DFT results

With hybrid DFT (HSE06), we obtain for SnSiGe5C (Cm) (remark: doubtful: it includes the strain energy of another functional's geometry) a SnSi6C–SnGe6C mixing energy (Cm endmembers as reference) of 15.97 meV/atom.